Simulation summary

When AsNbZr (I4/mmm) (+1.6% biaxial strain in the (001) plane) is calculated with HISS (remark: without LO-TO splitting), the highest phonon wavenumber at q = 0 (without LO–TO splitting) is 286 1/cm.
We ran r²SCAN on B-tantala (remark: without LO-TO splitting) and found that its highest phonon wavenumber at q = 0 (without LO–TO splitting) is 959 1/cm.
We ran HSE on α-strontium metasilicate (C2/c) (-0.8% biaxial strain in the (100) plane) (remark: without LO-TO splitting) and found that its highest phonon wavenumber at q = 0 (without LO–TO splitting) is 1163 1/cm.
We ran r²SCAN on Al₆As₄GaP₃ (R3m) (remark: without LO-TO splitting) and found that its highest phonon wavenumber at q = 0 (without LO–TO splitting) is 461 1/cm.